First-principles data

Formula & Symmetry & Method & Remark & Result & observed \\
\hline
Sn8Pd7 & No. 10 & PET-MAD-S 1.6 (machine-learned potential) & - & Hill-averaged shear modulus G_H 32.85 GPa; Hill-averaged Young's modulus 87.34 GPa; Poisson's ratio (Hill) 0.329; longitudinal acoustic velocity (polycrystalline average) 3.728 km s⁻¹; speed of sound (shear waves, polycrystal) 1.881 km s⁻¹; Θ_D (elastic) 230.5 K & - \\
MgZn2HgTe4 & I-4 & MACE-MPA-0+D3(BJ) (machine-learned potential) & - & Hill-averaged shear modulus G_H 15.48 GPa; Hill-averaged Young's modulus 41.74 GPa; elastic stiffness constant C11 57.31 GPa; elastic stiffness constant C12 39.98 GPa; elastic stiffness constant C13 40.14 GPa; elastic stiffness constant C33 56.24 GPa & - \\
Bi3Ga2AlCs3H3 & No. 146 & SevenNet-l3i5 (machine-learned potential) & - & Hill-averaged shear modulus G_H 6.58 GPa; Hill-averaged Young's modulus 16.55 GPa; highest zone-center phonon frequency of the computed cell 1572 cm^-1; E_mix (ref. CsGaBiH and CsAlBiH, both P3m1) -0.498 meV/atom; Poisson's ratio (Hill) 0.257; longitudinal acoustic velocity (polycrystalline average) 1.984 km s⁻¹ & - \\
Ba2Ga2SnGeSb6 & Pm & PET-OMat-S (machine-learned potential) & - & Hill-averaged shear modulus G_H 12.41 GPa; Hill-averaged Young's modulus 32.49 GPa; highest zone-center phonon frequency of the computed cell 177.8 cm^-1; E_mix (ref. BaGaSnSb3 and BaGaGeSb3, both P21/m) 4.271 meV/atom; Poisson's ratio (Hill) 0.309; longitudinal acoustic velocity (polycrystalline average) 2.829 km s⁻¹ & - \\
SrRb2Se2O8 & No. 166 & MACE-MPA-0 (machine-learned potential) & - & Hill-averaged shear modulus G_H 9.59 GPa; Hill-averaged Young's modulus 26.10 GPa; elastic stiffness constant C11 42.71 GPa; elastic stiffness constant C12 33.44 GPa; elastic stiffness constant C13 18.51 GPa; elastic stiffness constant C33 54.49 GPa & - \\
Al3CuAu2Hf3 & No. 189 & PET-MAD-S 1.6 (machine-learned potential) & - & Hill-averaged shear modulus G_H 65.18 GPa; Hill-averaged Young's modulus 169.7 GPa; elastic stiffness constant C11 217.6 GPa; elastic stiffness constant C12 85.21 GPa; elastic stiffness constant C13 124.2 GPa; elastic stiffness constant C33 180.6 GPa & - \\
Au8PdMg2 & No. 12 & PET-OMAD-S (machine-learned potential) & - & Hill-averaged shear modulus G_H 38.70 GPa; Hill-averaged Young's modulus 106.4 GPa; Poisson's ratio (Hill) 0.375; longitudinal acoustic velocity (polycrystalline average) 3.507 km s⁻¹; speed of sound (shear waves, polycrystal) 1.568 km s⁻¹; Θ_D (elastic) 206.5 K & - \\
ZnPtIrZr & No. 119 & PET-OMAD-S (machine-learned potential) & - & Hill-averaged shear modulus G_H 71.45 GPa; Hill-averaged Young's modulus 191.3 GPa; elastic stiffness constant C11 250.4 GPa; elastic stiffness constant C12 169.0 GPa; elastic stiffness constant C13 166.4 GPa; elastic stiffness constant C33 274.1 GPa & - \\
Zn2Pt7 & No. 162 & PET-OMAD-S (machine-learned potential) & - & Hill-averaged shear modulus G_H 68.56 GPa; Hill-averaged Young's modulus 187.0 GPa; elastic stiffness constant C11 354.8 GPa; elastic stiffness constant C12 174.7 GPa; elastic stiffness constant C13 166.8 GPa; elastic stiffness constant C33 336.9 GPa & - \\
BaSrAgBi & F-43m & PET-OMat-S (machine-learned potential) & - & Hill-averaged shear modulus G_H 16.02 GPa; Hill-averaged Young's modulus 40.44 GPa; elastic stiffness constant C11 54.63 GPa; elastic stiffness constant C12 15.17 GPa; elastic stiffness constant C44 13.94 GPa; Poisson's ratio (Hill) 0.262 & - \\
Ga2CoFe4 & No. 166 & DFT (r2SCAN) & doubtful & Hill-averaged shear modulus G_H 64.82 GPa; Hill-averaged Young's modulus 169.7 GPa; elastic stiffness constant C11 273.9 GPa; elastic stiffness constant C12 109.1 GPa; elastic stiffness constant C13 61.85 GPa; elastic stiffness constant C33 321.1 GPa & - \\
Rh4Ir & No. 166 & PET-OMAD-S (machine-learned potential) & - & Hill-averaged shear modulus G_H 194.6 GPa; Hill-averaged Young's modulus 478.7 GPa; elastic stiffness constant C11 574.6 GPa; elastic stiffness constant C12 167.1 GPa; elastic stiffness constant C13 146.9 GPa; elastic stiffness constant C33 585.8 GPa & - \\
ordered AlAs0.25Sb0.75 & No. 156 & MACE-MPA-0 (machine-learned potential) & - & Hill-averaged shear modulus G_H 25.57 GPa; Hill-averaged Young's modulus 66.42 GPa; elastic stiffness constant C11 88.60 GPa; elastic stiffness constant C12 39.40 GPa; elastic stiffness constant C13 33.88 GPa; elastic stiffness constant C33 103.5 GPa & - \\
VHf3Ta4C6 & No. 1 & SevenNet-l3i5 (machine-learned potential) & - & Hill-averaged shear modulus G_H 103.0 GPa; Hill-averaged Young's modulus 267.6 GPa; highest zone-center phonon frequency of the computed cell 651.4 cm^-1; E_mix (ref. Ta2V2C3 and Ta2Hf2C3, both C2/m) 26.38 meV/atom; Poisson's ratio (Hill) 0.299; longitudinal acoustic velocity (polycrystalline average) 5.314 km s⁻¹ & - \\
Y3NiSn5 & P-62m & MACE-MPA-0 (machine-learned potential) & doubtful: the cell is unstable against strain in DFT & Hill-averaged shear modulus G_H 10.57 GPa; Hill-averaged Young's modulus 30.03 GPa; elastic stiffness constant C11 76.81 GPa; elastic stiffness constant C12 73.81 GPa; elastic stiffness constant C13 38.74 GPa; elastic stiffness constant C33 109.5 GPa & - \\
Ga2AlIn3Sb6 & No. 157 & DFT (LDA) & - & Hill-averaged shear modulus G_H 25.99 GPa; Hill-averaged Young's modulus 66.39 GPa; highest zone-center phonon frequency of the computed cell 296.7 cm^-1; E_mix (ref. InGaSb2 and InAlSb2, both P3m1) 1.411 meV/atom; Poisson's ratio (Hill) 0.277; empirically predicted hardness H_V 3.925 GPa & - \\
ordered Ti2Mo0.5W0.5Cr3 & No. 139 & MACE-MPA-0 (machine-learned potential) & - & Hill-averaged shear modulus G_H 53.52 GPa; Hill-averaged Young's modulus 146.6 GPa; highest zone-center phonon frequency of the computed cell 283.9 cm^-1; E_mix (ref. Ti2WCr3 and Ti2MoCr3, both P4/mmm) 1.963 meV/atom; Poisson's ratio (Hill) 0.369; longitudinal acoustic velocity (polycrystalline average) 5.792 km s⁻¹ & - \\
rhombohedral BiI3 & R-3 & rVV10 & - & Hill-averaged shear modulus G_H 7.22 GPa; Hill-averaged Young's modulus 18.55 GPa; elastic stiffness constant C11 25.93 GPa; elastic stiffness constant C12 9.34 GPa; elastic stiffness constant C13 8.98 GPa; elastic stiffness constant C33 23.01 GPa & - \\
ordered Cd0.5Hg0.5S0.25Te0.75 & No. 8 & PET-OMAD-S (machine-learned potential) & - & Hill-averaged shear modulus G_H 13.31 GPa; Hill-averaged Young's modulus 36.21 GPa; Poisson's ratio (Hill) 0.361 & - \\
GaNi2Ti2 & No. 127 & MACE-MPA-0 (machine-learned potential) & - & Hill-averaged shear modulus G_H 52.10 GPa; Hill-averaged Young's modulus 139.3 GPa; elastic stiffness constant C11 203.2 GPa; elastic stiffness constant C12 111.5 GPa; elastic stiffness constant C13 117.8 GPa; elastic stiffness constant C33 179.1 GPa & - \\
Zr3ON & R3c & MACE-MPA-0 (machine-learned potential) & - & Hill-averaged shear modulus G_H 92.33 GPa; Hill-averaged Young's modulus 240.1 GPa; highest zone-center phonon frequency of the computed cell 496.6 cm^-1; E_mix (ref. Zr3O2 and Zr3N2, both R-3c) 8.202 meV/atom; Poisson's ratio (Hill) 0.300; longitudinal acoustic velocity (polycrystalline average) 6.866 km s⁻¹ & - \\
Sr6AsP2At3 & No. 12 & PET-MAD-S 1.6 (machine-learned potential) & - & Hill-averaged shear modulus G_H 14.49 GPa; Hill-averaged Young's modulus 36.62 GPa; highest zone-center phonon frequency of the computed cell 235.8 cm^-1; E_mix (ref. Sr2PAt and Sr2AsAt, both R-3m) 0.448 meV/atom; Poisson's ratio (Hill) 0.264; longitudinal acoustic velocity (polycrystalline average) 3.065 km s⁻¹ & - \\
CoUSrBaO6 & No. 216 & MACE-MPA-0 (machine-learned potential) & - & Hill-averaged shear modulus G_H 12.33 GPa; Hill-averaged Young's modulus 35.58 GPa; highest zone-center phonon frequency of the computed cell 728.2 cm^-1; Poisson's ratio (Hill) 0.443; longitudinal acoustic velocity (polycrystalline average) 4.171 km s⁻¹; speed of sound (shear waves, polycrystal) 1.332 km s⁻¹ & - \\
ordered Cd0.6Hg0.4Te & No. 44 & DFT-PBEsol & - & Hill-averaged shear modulus G_H 14.00 GPa; Hill-averaged Young's modulus 37.75 GPa; Poisson's ratio (Hill) 0.348; longitudinal acoustic velocity (polycrystalline average) 3.005 km s⁻¹; speed of sound (shear waves, polycrystal) 1.450 km s⁻¹; Θ_D (elastic) 149.3 K & - \\
α-manganese sulfide & - & PET-OMat-S (machine-learned potential) & - & Hill-averaged shear modulus G_H 51.71 GPa; Hill-averaged Young's modulus 121.3 GPa; elastic stiffness constant C11 148.1 GPa; elastic stiffness constant C12 18.53 GPa; elastic stiffness constant C44 44.45 GPa; Poisson's ratio (Hill) 0.173 & C11 143 GPa (NaCl structure), C12 74 GPa (NaCl structure), C44 52 GPa (NaCl structure) \\
Al7Ag4 & No. 12 & SevenNet-l3i5 (machine-learned potential) & - & Hill-averaged shear modulus G_H 15.20 GPa; Hill-averaged Young's modulus 42.99 GPa; Poisson's ratio (Hill) 0.414; longitudinal acoustic velocity (polycrystalline average) 4.325 km s⁻¹; speed of sound (shear waves, polycrystal) 1.657 km s⁻¹; Θ_D (elastic) 218.0 K & - \\
LaCN2Cl & P21/m & DFT-PBEsol & - & Hill-averaged shear modulus G_H 38.97 GPa; Hill-averaged Young's modulus 101.2 GPa; Poisson's ratio (Hill) 0.298; longitudinal acoustic velocity (polycrystalline average) 5.443 km s⁻¹; speed of sound (shear waves, polycrystal) 2.917 km s⁻¹; Θ_D (elastic) 388.6 K & - \\
Al2TeSe4 & No. 87 & PET-OMAD-S (machine-learned potential) & - & Hill-averaged shear modulus G_H 22.13 GPa; Hill-averaged Young's modulus 50.70 GPa; elastic stiffness constant C11 46.80 GPa; elastic stiffness constant C12 -0.58 GPa; elastic stiffness constant C13 13.62 GPa; elastic stiffness constant C33 83.95 GPa & - \\
AgRh3Ni5 & Fmm2 & PET-OMat-S (machine-learned potential) & - & Hill-averaged shear modulus G_H 73.65 GPa; Hill-averaged Young's modulus 194.1 GPa; highest zone-center phonon frequency of the computed cell 246.8 cm^-1; Poisson's ratio (Hill) 0.318; longitudinal acoustic velocity (polycrystalline average) 5.192 km s⁻¹; speed of sound (shear waves, polycrystal) 2.682 km s⁻¹ & - \\
ZnMg3N & No. 221 & PET-MAD-S 1.6 (machine-learned potential) & - & Hill-averaged shear modulus G_H 50.70 GPa; Hill-averaged Young's modulus 124.3 GPa; elastic stiffness constant C11 128.5 GPa; elastic stiffness constant C12 49.29 GPa; elastic stiffness constant C44 59.80 GPa; highest zone-center phonon frequency of the computed cell 500.4 cm^-1 & - \\
TiAuAl & F-43m & DFT-PBEsol & - & Hill-averaged shear modulus G_H 58.28 GPa; Hill-averaged Young's modulus 152.1 GPa; elastic stiffness constant C11 185.5 GPa; elastic stiffness constant C12 102.7 GPa; elastic stiffness constant C44 73.27 GPa; Poisson's ratio (Hill) 0.305 & - \\
Sc3Co2Si4 & C2/m & MACE-MPA-0 (machine-learned potential) & - & Hill-averaged shear modulus G_H 75.59 GPa; Hill-averaged Young's modulus 188.8 GPa; Poisson's ratio (Hill) 0.249; longitudinal acoustic velocity (polycrystalline average) 7.164 km s⁻¹; speed of sound (shear waves, polycrystal) 4.144 km s⁻¹; Θ_D (elastic) 551.6 K & - \\